First-principles data

a-InGaZnO4 at a low density of 5.24 g/cm³, In atom (bonded to 5 O; 2.87 Å from the defect) at interstitial H (charge -1; as a hydroxyl; nearest metals Zn at 2.4 Å, In at 2.7 Å, Zn at 2.8 Å, In at 2.9 Å and In at 2.9 Å) / HSE06 on r2SCAN geometries (remark: such values missed their lab check, which had only other elements; a learned potential made the glass; it may ionize in a larger cell; metals trap two of the electrons, and in HSE06 such forms are almost never as stable as charge +1) / indium-115 quadrupolar coupling C_Q -266 MHz